1. clean Si(001)-2×1, band of the C-H stretch of CH bonded to three Si (one mode per cell) at the reacting site after the step PH3(g) → PH2* + H* (at the two atoms of one dimer (bare Si and bare C)), 2.4 nm² cell: PBEsol (remark: not checked against measurements; the product may have lower forms; rough, from few k-points) IR intensity per cell summed over both in-plane directions 8.3 km/mol